First-principles data

- clean (110) face of InP, reaction GaCl3(g) → GaCl2* + Cl* (dissociative adsorption; GaCl2 goes to the P atom and Cl to the In atom) at two bonded surface atoms (bare In and bare P), 1.47 nm² slab cell: transition-state theory on RPBE//r2SCAN+rVV10 (remark: r2SCAN+rVV10 missed its lab check on barriers) log10 of the rate constant of crossing the barrier in s⁻¹ (from the adsorbed state, 400 °C) 8.1, log10 of the rate constant of crossing the barrier in s⁻¹ (from the adsorbed state, 550 °C) 9.0, log10 of the rate constant of crossing the barrier in s⁻¹ (from the adsorbed state, 700 °C) 9.6
- the gas-phase ligand exchange Pt(MeCp)(CH3)3 + Al(C2H5)3 → Pt(C2H5)(MeCp)(CH3)2 + Al(C2H5)2(CH3): ωB97M-V//ωB97X-D3(BJ) (remark: not checked against measurements; a lower saddle may exist) transition-state enthalpy at 298 K (relative to the separated reactants, singlet path, step 2 of 2) 66.0 kJ/mol
- hexagonal La2O3, clean (0001) surface, ordered monolayer of the sulfonic acid C18H38O3S (R-SO3H → RSO3* + H*, R = octadecyl, H* on a surface anion): optB88-vdW on rev-vdW-DF2 geometries (remark: not checked against measurements; a small difference, which magnifies errors; at one density or more, includes a rearrangement of the surface) reaction energy per added molecule (on going from 2.99 to 3.74 per nm², negative if favourable) -4.7 eV, reaction energy per added molecule (on going from 3.74 to 4.99 per nm², negative if favourable) -1.0 eV
- amorphous SiO2 slab bearing 4.1 OH per square nanometer of surface, band of the Si-O stretch of OH bonded to Si (the lower in wavenumber of 2 such; one mode per cell) at the reacting site before the step O-H* + O-Hf(NEtMe)3* → (O)2Hf(NEtMe)2* + HNEtMe (earlier: Hf(NEtMe)4 binds at O-H and loses NEtMe as HNEtMe), lateral cell size 1.5 nm²: r2SCAN+rVV10 (remark: one small patch, and a learned potential made the glass) mean length of the stretching bonds 1.630 Å, Cartesian force constant between the bond's two atoms (along the bond) 26.0 eV/Å²
- α-Al2O3 [R-3c], Vac_O-C_Al complex, net magnetization 0 μB (q = +1), 1 μB (q = 0), metastable geometry for q = 0: HSE (remark: one charge is never the lowest (negative U); such values missed their lab check) emission width at 0 K (electron capture at charge +1) 0.82 eV, emission width at 0 K (hole capture at charge 0) 0.84 eV
- [La(C2H4NO2)2(H2O)5]+ in water, capped square antiprismatic, singlet, ligand bound by 2 amine N and 2 carboxyl O; ligand, in any protonation state: glycinate: B3LYP-D4/C-PCM with 12 explicit outer waters mean bond length from La to the ligand's carboxyl O 2.556 Å, mean bond length from La to the ligand's amine N 2.760 Å, mean bond length from La to water 2.691 Å, number of hydrogen bonds donated to the outer waters 9, number of hydrogen bonds accepted from the outer waters 8
- sinoite (Si2N2O), point defect Co_Si, charge -1, spin 2, about C1 symmetry, nucleus: Si with 1 O at 1.63 Å and 3 N at 1.68 to 1.74 Å, 3.06 Å from the atom with the most spin: HSE (remark: the isotropic part lacks core polarization) principal ²⁹Si hyperfine value (smallest in size) -1.23 MHz, principal ²⁹Si hyperfine value (middle in size) -1.86 MHz, principal ²⁹Si hyperfine value (largest in size) -3.29 MHz
- monoclinic ZrO2 [P21/c], N_O-N_O complex, charge +1, spin 1/2, on the O site with 3 Zr at a mean 2.09 Å and the O site with 3 Zr at a mean 2.09 Å, about C1 symmetry, nucleus: Zr with 6 O at 2.06 to 2.29 Å and 1 N at 2.21 Å, 2.21 Å from the atom with the most spin: r2SCAN on HSE06 geometries (remark: the isotropic part lacks core polarization; in a test radical the isotropic part was over 25% off the all-electron value) axial ⁹¹Zr hyperfine coupling b (A∥ = a + 2b) -0.96 MHz
- c-Si, Pt_Si-B_Si complex, μ_tot(q = +1) = 0 μB, μ_tot(q = 0) = 1 μB: HISS (remark: such values missed their lab check) emission width at 0 K (electron capture at charge +1) 0.11 eV, emission width at 0 K (hole capture at charge 0) 0.10 eV
- diamond-cubic Ge, H_i-Sn_Ge complex, at the measured lattice, charge 0, spin 1/2, about C3v symmetry, nucleus: Ge with 4 Ge at 2.45 to 2.46 Å, 9.14 Å from the atom with the most spin, mean of 3 alike: HSE (remark: this charge is never the stable one; sensitive to the k-mesh; the isotropic part lacks core polarization) principal ⁷³Ge hyperfine value (smallest in size) -2.75 MHz, principal ⁷³Ge hyperfine value (middle in size) -2.80 MHz, principal ⁷³Ge hyperfine value (largest in size) -4.03 MHz
- Ga2O3 (amorphous), Ga atom (bonded to 5 O; 3.24 Å from the defect) at an O vacancy with one H 2.4 Å away (charge -1; as H on metal; the missing O was bonded to 4 Ga; the metals nearest to the vacant site are Ga at 1.2 Å, Ga at 1.5 Å, Ga at 3.2 Å, Ga at 3.4 Å and Ga at 3.4 Å): r²SCAN (remark: not checked against measurements; a learned potential made the glass; metals trap two of the electrons; without the cell's charged background, about 0.2 eV higher per unit of positive charge; with the core hole its sign may differ) initial-state Ga 1s binding-energy shift (relative to its element's mean in the defect-free film) 0.11 eV, initial-state Ga 1s binding-energy shift (relative to the same atom without the defect) -0.04 eV
- dissociation of adsorbed Al(N(CH3)2)(cyclopentadienyl) into adsorbed Al(N(CH3)2) and adsorbed cyclopentadienyl on the Al-terminated (10-11) surface of Ni2Al3: harmonic transition-state theory on r2SCAN+rVV10//rev-vdW-DF2 (remark: the same calculation in rev-vdW-DF2 missed its lab check on barriers) log10 of the forward rate constant in s⁻¹ (200 °C) 5.8, log10 of the forward rate constant in s⁻¹ (300 °C) 7.2, log10 of the forward rate constant in s⁻¹ (400 °C) 8.2, log10 of the backward rate constant in s⁻¹ (300 °C, per site at unit coverages) 5.0
- Ti2AlN [P63/mmc], Na diffusing by the vacancy mechanism, substituting for Al, as a complex with a vacant Al site: RPBE on r2SCAN geometries (remark: not checked against measurements; activation energies built on it missed their lab check) migration barrier (within the (001) plane) 0.68 eV, top of the highest hop in which the guest moves (above the lowest guest-vacancy pair) 0.36 eV
- bare Ru(0001), band of the antisymmetric W-C stretch of C bonded to O and W (one mode per cell) at the reacting site before the step W(CO)5* → W(CO)4* + CO* (earlier: W(CO)6 dissociates at its bond to CO), 1.0 nm² cell: rev-vdW-DF2 (remark: such values missed their lab check in r2SCAN+rVV10) harmonic wavenumber 408 cm-1
- gaseous Co(CO)(NO)(CNMe), name: carbonyl(methyl isocyanide)(nitrosyl)cobalt: binary-encounter-Bethe (BEB) theory on Hartree-Fock orbitals with an ωB97M-V threshold (remark: not checked against measurements; its ionization threshold is unsure; spin-contaminated) total electron-impact ionization cross section at 50 eV 12.1 Å², total electron-impact ionization cross section at 70 eV 13.5 Å², total electron-impact ionization cross section at 100 eV 14.0 Å², total electron-impact ionization cross section at 200 eV 12.2 Å², total electron-impact ionization cross section at 500 eV 7.82 Å², total electron-impact ionization cross section at 1000 eV 4.93 Å²
- amorphous indium gallium oxide with an atomic In:Ga ratio of 1:1, O atom (bonded to 3 Ga; 2.49 Å from the defect) at interstitial H (charge -1; as H on metal; nearest metals Ga at 1.7 Å, In at 1.9 Å, Ga at 2.9 Å, Ga at 3.0 Å and In at 3.5 Å): HSE06 on r2SCAN geometries (remark: such values missed their lab check; a learned potential made the glass; usually not the lowest form at this charge) quadrupole coupling C_Q of ¹⁷O 5.11 MHz
- Ti_i in a-SiN:H ([H] = 20 at.%), charge state 0, ground-state site in each structural model, averaged over models: DD-PBE0 on r2SCAN geometries (remark: not checked against measurements; the glass is a bond-switching model; this method may prefer other sites) solution energy (against a free Ti atom) -4.77 eV
- wurtzite ZnO [P63mc], Cu on Zn's site next to Mg on Zn's site, charge 0, spin 1/2, about C1 symmetry, nucleus: Mg with 4 O at 1.95 to 1.97 Å, part of the defect, 3.24 Å from the atom with the most spin: PBEsol on HSE06 geometries (remark: the isotropic part lacks core polarization) isotropic ²⁵Mg hyperfine coupling a 0.31 MHz, axial ²⁵Mg hyperfine coupling b (A∥ = a + 2b) -0.11 MHz
- perovskite polymorph of GdScO3, (111) film at 0% biaxial strain, space group Pnma, pseudocubic axes a ≤ b ≤ c: DFT-LDA (remark: the same calculation in PBEsol on the r2SCAN+rVV10 structure missed its lab check; functionals give different space groups) optical permittivity along a 4.67, optical permittivity along b 4.96, optical permittivity along c 4.96
- substitutional Ge on the W site in amorphous W36Si14N50, mean value over the sites sampled: PBEsol on r2SCAN geometries (remark: not checked against measurements; a learned potential made the glass; some hops end in hardly any well; the glass settled further at some sites; sites were chosen for an easy hop of the host's atom) barrier to hop into a neighbouring W vacancy 0.65 eV
- wurtzite AlN, Vac_N-Ge_Al complex, net magnetization 0 μB (q = 0), 1 μB (q = -1), metastable geometry for q = 0: HISS (remark: one charge is never the lowest (negative U); such values missed their lab check) emission width at 0 K (hole capture at charge -1) 0.55 eV
- I elimination from adsorbed SiH2I to adsorbed SiH2 on Si-terminated ZrSi2(021) (lattice axes c < a < b): harmonic transition-state theory on rev-vdW-DF2 (remark: this method missed its lab check on barriers; a pose with a barely broken bond is lower) log10 of the forward rate constant in s⁻¹ (200 °C) 11.7, log10 of the forward rate constant in s⁻¹ (300 °C) 12.0, log10 of the forward rate constant in s⁻¹ (400 °C) 12.2
- interstitial H near the SiO2/Si0.75Ge0.25(001) interface, with the Si0.75Ge0.25 strained to Si, on the a-SiO2 side, 1.0 Å from interface 2, bonds: 1 O at charge +1, 1 Si at charge -1: TASK (remark: one site in one model; its rebonding leaves an atom further out short of a bond; the same calculation in HSE06 missed its lab check) effective correlation energy U (charge 0) 0.53 eV
- 4H-SiC, Cl_C-As_Si complex, Si at the h site, C at the k site, total moment 0 μB for q = +2 and 1 μB for q = +1, metastable geometry for q = +1: HISS mass-weighted displacement ΔQ between the charge states (+2/+1) 1.67 amu^½ Å, largest displacement of an atom between the charge states (+2/+1) 0.29 Å